Simulation summary

unsupported (101) nanosheet comprising 8 cationic layers of orthorhombic Pca21-Hf0.5Zr0.5O2, polar axis c, Hf and Zr in alternate planes, with 1 × (3 O replaced by 2 N) on each face per 37 Å² cell, faces named by its polarization as cut by r2SCAN+rVV10 (remark: not checked against measurements; the film left that phase as it relaxed, and what it became depends on the search) -> mean bond length in cation layer 7 (counted from the polarization's positive face) 2.152 Å, mean bond length in cation layer 8 (counted from the polarization's positive face) 2.056 Å
α-Al2O3, C_O-Si_Al, charge +1, spin 1, about C1 symmetry, nucleus: Al with 5 O at 1.84 to 1.98 Å and 1 C at 2.00 Å, 2.0 Å from the atom with the most spin by HSE06 (remark: the isotropic part lacks core polarization) -> isotropic ²⁷Al hyperfine coupling a 21.1 MHz, axial ²⁷Al hyperfine coupling b (A∥ = a + 2b) 5.12 MHz
the aqueous oxidation of the Si-Ge bond of SiH2(GeH3)-GeH3 (a cluster model of SiGe) by H2O2, 1 further explicit water, etchant at 1 mol/L, one-step oxidation by B3LYP-D4/C-PCM (remark: this method missed its lab check; ωB97M-V's barriers for Ge and SiGe are far above those from measured etch rates) -> Gibbs energy rise at 25 °C (between the two points that set ωB97M-V's barrier) 146.6 kJ/mol
decomposition of SiCl2F* into SiCl2* and F* over Si/Ti-terminated TiSi2(131) in the C54 phase (lattice constants ordered a < b < c) by optB88-vdW//rev-vdW-DF2 (remark: the same calculation in rev-vdW-DF2 missed its lab check; no saddle, as the path falls straight to the products; further bonds break past the saddle) -> energy of the proposed path's top above the adsorbed reactant 0.20 eV